Task: estimate the DFT (r2SCAN) result for the (1 0 0) double perovskite Ba2CoWO6 surface.
Answer: surface energy 1.18 J m-2